formula; symmetry; system; functional; remark; result
ScZrRh2; P4/mmm, tetragonal; point defect Ti_Sc, 1/8 substitution; GGA-PBEsol; -; DOS within ~0.4 eV of E_F 0.800 states/eV per atom
Zr2AuGe2; P4/mbm, tetragonal; point defect Hf_Zr, 1/12 substitution; HSE; -; DOS within ~0.4 eV of E_F 0.312 states/eV per atom
Ir3Rh; C2/m, monoclinic; neutral point defect Ir_Rh, 32 atoms per supercell; GGA-PBEsol; -; DOS within ~0.4 eV of E_F 1.004 states/eV per atom
Ir3B2; Fdd2; -; HSE; -; DOS within ~0.4 eV of E_F 0.367 states/eV per atom
Mg15AlPt8; Imm2, orthorhombic; -; r2SCAN+D3(BJ); -; DOS within ~0.4 eV of E_F 0.301 states/eV per atom
RuPt2NiAl4; I4/mmm, tetragonal; point defect Au_Ni, 1/4 substitution; SOGGA; -; DOS within ~0.4 eV of E_F 0.332 states/eV per atom
SnSi5C2Ge4; P1, triclinic; neutral point defect Sn_Ge (site 2 of 4), 24 atoms per supercell; r²SCAN; -; DOS within ~0.4 eV of E_F 0.171 states/eV per atom
NbPd2; Immm, orthorhombic; -; optB88-vdW; -; DOS within ~0.4 eV of E_F 0.623 states/eV per atom
L12 Ag3In; -; -; LDA; doubtful; DOS within ~0.4 eV of E_F 0.328 states/eV per atom
Zr2VS4Te2; Cm, monoclinic; neutral point defect H_i, 27 atoms per supercell; HSE06+D3(BJ); -; "DOS within ~0.4 eV of E_F 0.117 states/eV per atom; spin polarization ratio near the Fermi energy 8.05 %; total spin magnetic moment of the cell 5.423 Bohr magnetons; maximum site-projected spin moment 1.862 Bohr magnetons"
Mn7PdN2; P4/mmm, tetragonal; point defect S_N, 1/8 substitution; r²SCAN; -; "DOS within ~0.4 eV of E_F 0.521 states/eV per atom; spin polarization ratio near the Fermi energy -51.54 %; maximum site-projected spin moment 4.069 Bohr magnetons"
Mn5Si3-type Zr5Si3; P63/mcm, hexagonal; point defect Pt_Si, 1/12 substitution; HSE; -; DOS within ~0.4 eV of E_F 0.450 states/eV per atom